Calculated properties

Formula; Symmetry; Method; Remark; Result
Fe3Mn2Si; P63/mmc, No. 194; r²SCAN; -; "mass per unit volume 6.68 g/cm^3; decomposition energy ΔEd (compound minus competing phases) 67 meV/atom; crystal binding energy relative to isolated atoms 4.30 eV atom⁻¹; density of states at the Fermi energy 0.44 per eV per atom"
AlFeNa2O4; P41, No. 76; r2SCANh; -; "largest atomic magnetic moment 3.71 μB; spontaneous magnetization 0.00 T; E(lowest non-FM order) − E(FM) -175 meV per magnetic atom"
I41/a ZrGeO4(112) on Fm-3m HfO2(111); -; r2SCAN+rVV10; -; "work of separation (WoS) 2.89 J/m2; shortest nearest-neighbor distance across the interface 1.79 angstrom; interface dipole barrier 0.410 eV"
interface of Ge0.90625Si0.09375 with Ge0.6875Si0.3125 grown on Si0.375Ge0.625(001); -; HSE06+SOC; -; "band offset CBM(Si0.3125Ge0.6875) − CBM(Si0.09375Ge0.90625) -0.0873 eV; band offset VBM(Si0.09375Ge0.90625) − VBM(Si0.3125Ge0.6875) 0.229 eV; computed Eg(Si0.09375Ge0.90625) 0.802 eV; computed Eg(Si0.3125Ge0.6875) 0.944 eV"
P63mc BeO (0001)A on P63/mmc MoS2 (0001); -; r2SCAN+rVV10 with HSE06 band edges; -; "band offset VBM(BeO) − VBM(MoS2) -1.86 eV; band offset CBM(BeO) − CBM(MoS2) 6.29 eV"
P2/c LuTaO4 (010) with a R-3m Bi (0001) overlayer; -; r2SCAN+rVV10; this method failed a lab check: work of separation; work of separation (WoS) 0.336 J/m2
In2Rh2RuHf; P3m1, No. 156; r²SCAN; -; formation energy -0.6 eV atom⁻¹
Mn2TiNaKAs2O2; I4mm, No. 107; r²SCAN; -; "mass per unit volume 4.48 g/cm^3; crystal binding energy relative to isolated atoms 4.22 eV atom⁻¹"
F-43m ZnSe (110) on R-3m CuCrO2 (01-12); -; r2SCAN+rVV10 with HSE06 band edges; -; "band offset VBM(ZnSe) − VBM(CuCrO2) 0.0319 eV; band offset CBM(ZnSe) − CBM(CuCrO2) -0.887 eV"
Fm-3m Li2S (111) on R-3m TlBiS2 (0001); -; r2SCAN+rVV10 with HSE06 band edges; -; "band offset VBM(Li2S) − VBM(TlBiS2) -1.58 eV; band offset CBM(Li2S) − CBM(TlBiS2) 2.35 eV"
HfCa2GeO6; R3, No. 146; r²SCAN; -; "mass per unit volume 5.67 g/cm^3; decomposition energy ΔEd (compound minus competing phases) 98 meV/atom; crystal binding energy relative to isolated atoms 6.15 eV atom⁻¹"
P63/m Ba4Ta2O9 (10-10) on F-43m BeS (110); -; r2SCAN+rVV10 with HSE06 band edges; -; "band offset VBM(Ba4Ta2O9) − VBM(BeS) 2.33 eV; band offset CBM(Ba4Ta2O9) − CBM(BeS) 3.85 eV"
P-3m1 HfS2(0001) on P42/nmc HfO2(101); -; r2SCAN+rVV10; -; "work of separation (WoS) 0.450 J/m2; shortest nearest-neighbor distance across the interface 3.12 angstrom; interface dipole barrier -0.711 eV"
interface of Ga0.0625In0.9375As with Al0.5Ga0.5As0.375Sb0.625 grown on InP(001); -; HSE06+SOC; -; "band offset CBM(Al0.5Ga0.5As0.375Sb0.625) − CBM(In0.9375Ga0.0625As) 1.20 eV; band offset VBM(In0.9375Ga0.0625As) − VBM(Al0.5Ga0.5As0.375Sb0.625) -0.206 eV; computed Eg(In0.9375Ga0.0625As) 0.346 eV; computed Eg(Al0.5Ga0.5As0.375Sb0.625) 1.34 eV"
Fd-3m ZnGa2O4(100) on R-3m CuGaO2(01-12); -; r2SCAN+rVV10; -; "work of separation (WoS) 1.61 J/m2; shortest nearest-neighbor distance across the interface 1.91 angstrom; interface dipole barrier 0.347 eV"
Y2O4; P21/c, No. 14; r²SCAN; -; computed band gap 4.5 eV